Calculated properties

crystal; space group; system; functional; remark; result
Al2ZnSeS3; P1, No. 1; (001) facet, terminated by a half layer of Al over 2 S, from the bulk band edges; r2SCAN; -; EA 3.69 eV
TiHf2S6; C2/m, No. 12; chlorine atom occupying a sulfur lattice site, 4i position, fractional coordinates 0.37, 0, 0.98; r2SCAN+rVV10 with HSE06 band edges; further charges may be stable; "number of unpaired electrons (q = +1) 0.00; number of unpaired electrons (q = 0) 1"
Li2Pd; P6/mmm; neutral Pd vacancy, Pd-rich; r2SCAN; Another defect let the crystal relax to a form that is 4 meV per atom lower, so the crystal may be unstable, though in a metal so small a gain may come from the sampling of k-points; "E_f (unrelaxed) 1.88 eV; net moment change 0.0 μB"
Ti0.75Ta0.25B2; P6/mmm, No. 191; chemically disordered alloy; r2SCAN; -; "mixing energy per atom (ΔE_mix) -29.5 meV per atom; solid-solution interaction parameter W -0.472 eV per shared site; net magnetic spin moment μ_spin 0.00 μ_B/atom; crystallographic density Dx 6.57 g/cm³; relative volume of mixing ΔV_mix/V_Vegard 0.0 %"